Simulation summary

an isolated neutral Y–Ru atom pair (lowest electronic state found, relative to the separate atoms) was studied in scalar-relativistic MP2 (remark: not checked against measurements), where its interaction energy (1 Å apart) equals 181.0 eV, its interaction energy (1.1 Å apart) equals 107.4 eV, its interaction energy (1.2 Å apart) equals 62.82 eV and its interaction energy (1.3 Å apart) equals 35.24 eV.
Within scalar-relativistic ωB97M-V, an isolated neutral H–Lu atom pair (lowest electronic state found, relative to the separate atoms) (remark: not checked against measurements) is found to have an interaction energy (1.3 Å apart) of 0.082 eV, an interaction energy (1.4 Å apart) of -1.245 eV and an interaction energy (1.5 Å apart) of -2.142 eV.
an isolated pair of neutral H and Re atoms (lowest electronic state found, relative to the separate atoms) was studied in scalar-relativistic PBE0 (remark: not checked against measurements; lacks spin-orbit coupling, which matters here), where its interaction energy (0.45 Å apart) equals 178.6 eV, its interaction energy (0.5 Å apart) equals 131.3 eV, its interaction energy (0.6 Å apart) equals 73.27 eV, its interaction energy (0.7 Å apart) equals 42.16 eV, its interaction energy (0.8 Å apart) equals 24.51 eV and its interaction energy (0.9 Å apart) equals 13.97 eV.
Within scalar-relativistic MP2, an isolated neutral Cl–Rh atom pair (lowest electronic state found, relative to the separate atoms) (remark: not checked against measurements) is found to have an interaction energy (1.3 Å apart) of 22.36 eV, an interaction energy (1.4 Å apart) of 12.49 eV, an interaction energy (1.5 Å apart) of 6.227 eV, an interaction energy (1.6 Å apart) of 2.278 eV, an interaction energy (1.8 Å apart) of -1.657 eV and an interaction energy (2 Å apart) of -3.064 eV.
Within scalar-relativistic PBE0, an isolated neutral O–In atom pair (lowest electronic state found, relative to the separate atoms) (remark: not checked against measurements) is found to have an interaction energy (1.8 Å apart) of -3.313 eV.
Within scalar-relativistic r2SCAN, an isolated neutral C–I atom pair (lowest electronic state found, relative to the separate atoms) (remark: not checked against measurements) is found to have an interaction energy (0.5 Å apart) of 693.6 eV, an interaction energy (0.6 Å apart) of 399.4 eV, an interaction energy (0.7 Å apart) of 241.3 eV, an interaction energy (0.8 Å apart) of 152.9 eV, an interaction energy (0.9 Å apart) of 99.72 eV and an interaction energy (1 Å apart) of 65.21 eV.
Within scalar-relativistic Hartree-Fock, an isolated neutral Si–Tl atom pair (lowest electronic state found, relative to the separate atoms) (remark: not checked against measurements; lacks spin-orbit coupling, which matters here) is found to have an interaction energy (1.6 Å apart) of 12.21 eV, an interaction energy (1.8 Å apart) of 5.444 eV, an interaction energy (2 Å apart) of 1.683 eV, an interaction energy (2.2 Å apart) of -0.139 eV and an interaction energy (2.4 Å apart) of -0.981 eV.
an isolated neutral P–Mo atom pair (lowest electronic state found, relative to the separate atoms) was studied in scalar-relativistic Hartree-Fock (remark: not checked against measurements), where its interaction energy (0.2 Å apart) equals 11406.6 eV, its interaction energy (0.25 Å apart) equals 6984.3 eV, its interaction energy (0.3 Å apart) equals 4574.9 eV, its interaction energy (0.35 Å apart) equals 3179.3 eV, its interaction energy (0.4 Å apart) equals 2289.8 eV and its interaction energy (0.45 Å apart) equals 1639.3 eV.
an isolated neutral N–Fe atom pair (lowest electronic state found, relative to the separate atoms) was studied in scalar-relativistic CCSD(T) (remark: not checked against measurements), where its interaction energy (0.4 Å apart) equals 747.4 eV, its interaction energy (0.45 Å apart) equals 539.0 eV, its interaction energy (0.5 Å apart) equals 386.8 eV, its interaction energy (0.6 Å apart) equals 196.0 eV, its interaction energy (0.7 Å apart) equals 101.4 eV and its interaction energy (0.8 Å apart) equals 53.93 eV.
Within scalar-relativistic CCSD(T), an isolated neutral Li–Al atom pair (lowest electronic state found, relative to the separate atoms) (remark: not checked against measurements) is found to have an interaction energy (0.25 Å apart) of 641.6 eV, an interaction energy (0.3 Å apart) of 457.8 eV, an interaction energy (0.35 Å apart) of 343.4 eV, an interaction energy (0.4 Å apart) of 260.9 eV, an interaction energy (0.45 Å apart) of 198.2 eV and an interaction energy (0.5 Å apart) of 150.7 eV.
an isolated neutral Ge–La atom pair (lowest electronic state found, relative to the separate atoms) was studied in scalar-relativistic CCSD(T) (remark: not checked against measurements; less sure, as one determinant describes the pair poorly), where its interaction energy (0.8 Å apart) equals 512.5 eV, its interaction energy (1.5 Å apart) equals 27.37 eV and its interaction energy (1.6 Å apart) equals 17.63 eV.
Within scalar-relativistic PBE0, an isolated pair of neutral V and Hf atoms (lowest electronic state found, relative to the separate atoms) (remark: not checked against measurements; lacks spin-orbit coupling, which matters here) is found to have an interaction energy (1.6 Å apart) of 3.503 eV, an interaction energy (1.8 Å apart) of -0.241 eV and an interaction energy (2 Å apart) of -1.152 eV.
an isolated pair of neutral He and Hg atoms (lowest electronic state found, relative to the separate atoms) was studied in scalar-relativistic Hartree-Fock (remark: not checked against measurements), where its interaction energy (0.1 Å apart) equals 9734.0 eV, its interaction energy (0.125 Å apart) equals 6628.5 eV, its interaction energy (0.15 Å apart) equals 4713.4 eV, its interaction energy (0.2 Å apart) equals 2614.3 eV, its interaction energy (0.25 Å apart) equals 1608.7 eV and its interaction energy (0.3 Å apart) equals 1065.4 eV.
Within scalar-relativistic CCSD(T), an isolated neutral Mn–Ag atom pair (lowest electronic state found, relative to the separate atoms) (remark: not checked against measurements) is found to have an interaction energy (2.4 Å apart) of -0.806 eV.
an isolated neutral S–Ca atom pair (lowest electronic state found, relative to the separate atoms) was studied in scalar-relativistic Hartree-Fock (remark: not checked against measurements), where its interaction energy (0.45 Å apart) equals 1001.9 eV, its interaction energy (0.5 Å apart) equals 754.7 eV, its interaction energy (0.6 Å apart) equals 462.5 eV, its interaction energy (0.7 Å apart) equals 304.6 eV, its interaction energy (0.8 Å apart) equals 203.4 eV and its interaction energy (0.9 Å apart) equals 133.3 eV.
an isolated neutral Li–Kr atom pair (lowest electronic state found, relative to the separate atoms) was studied in scalar-relativistic CCSD(T) (remark: not checked against measurements), where its interaction energy (1.4 Å apart) equals 8.050 eV, its interaction energy (1.5 Å apart) equals 5.513 eV, its interaction energy (1.6 Å apart) equals 3.765 eV, its interaction energy (1.8 Å apart) equals 1.761 eV, its interaction energy (2 Å apart) equals 0.851 eV and its interaction energy (2.2 Å apart) equals 0.446 eV.